LAK on r2SCAN geometries run on amorphous InGaZnO4 of low density (5.53 g/cm³), H atom (neighbours Ga at 1.66 Å (which has 3 O), In at 2.17 Å (3 O), In at 2.34 Å (5 O); nearest O at 2.54 and 2.73 Å) at an O vacancy holding one H (charge 0; as H on metal; the missing O was bonded to 2 In, 1 Ga and 1 Zn; nearest metals Ga at 1.8 Å, In at 2.0 Å, In at 2.5 Å, Zn at 2.6 Å and In at 3.2 Å) (remark: a learned potential made the glass; this form is never the stable one in HSE06) finished: s-orbital spin population in the atom's PAW sphere = 0.023 electrons